Ti2PtPdSi2 (Pmn2_1), [001] axis strained uniaxially by +2.4% / PET-OMat-S (machine-learned potential) / strain energy: 6.084 meV per atom / axial stress under uniaxial loading (tensile positive): 5.307 GPa
GeSSe (P3m1) / LDA / formation energy from the elements: -0.24 eV atom⁻¹